| Formula | Symmetry | Theory | Mean distance from Ni to its 2 nearest neighbours [Å] |
|---|---|---|---|
| Y3NiTe | P21/m | DFT-r2SCAN | 2.509 |